First-principles data

At the r²SCAN+rVV10 level, CoCuF6 (R-3) (remark: doubtful) shows a largest atomic spin magnetic moment of 3.018 μB. At the PBEsol level, GdNi3PdIn (R3m, rhombohedral) shows a density of states within about 0.4 eV of the Fermi energy of 0.739 states/eV per atom, a spin polarisation of the electronic states near the Fermi level of 0.80 % and a largest atomic spin magnetic moment of 6.959 μB. At the SOGGA level, a (11-20) slab of Ru2PtNi (R3m, rhombohedral) (6.7 Å film) (remark: doubtful: it includes the strain energy of another functional's geometry) shows a surface energy of 2.97 J m-2. According to r2SCAN, a neutral O-site vacancy (6-fold site) in Ca6NbO8 (I4/mmm, tetragonal) (30-atom cell, from the pure elements) has a formation energy E_f of 7.48 eV. At the HSE06 level, the (100) surface of TaPd3 (Pmmn) (11.3 Å film) shows a calculated band gap Eg of 0.00 eV. According to PET-OMAD-S (machine-learned potential), a Sn-for-Si substitution in LaPd2Al4Si (P4/nmm, tetragonal) (1 in 4) has a substitutional energy of 0.42 eV. According to HSE06, a (100) slab of Hf2Nb3TiC6 (C2/m, monoclinic) (9.5 Å film) (remark: doubtful) has a density of states within about 0.2 eV of the Fermi energy of 0.355 states/eV per atom. At the PBEsol level, Mn2CoPtNi8 (P2/m) shows a density of states within about 0.4 eV of the Fermi energy of 1.385 states/eV per atom, a spin polarisation of the electronic states near the Fermi level of -10.33 % and a largest atomic spin magnetic moment of 2.973 μB. At the PBEsol level, Ba5CaMg4 (P4/mmm) shows a density of states within about 0.4 eV of the Fermi energy of 1.093 states/eV per atom. According to PBEsol+DMFT, a (001) slab of V2Ni3 (Cmcm, orthorhombic) (8.2 Å film) has a highest long-lived on-site d-electron moment in the paramagnetic (PM) phase of 1.218 μB, a largest instantaneous d-shell moment m_inst of 2.314 μB and a mass enhancement factor of 1.809. According to r²SCAN+D3(BJ), a (110) slab of CaNbRh2 (P4/mmm, tetragonal) (4.4 Å film) has a work function Φ of 3.51 eV. At the PBEsol level, Sc4Ni5Zn (P4/mmm) shows an elastic constant C33 of 199.7 GPa, an elastic constant C44 of 56.45 GPa, a polycrystalline Poisson's ratio ν (Hill average) of 0.320, a longitudinal acoustic velocity (polycrystalline average) of 5.601 km/s, a transverse elastic wave velocity in the polycrystal of 2.884 km/s and a Debye characteristic temperature from elastic data of 394.7 K.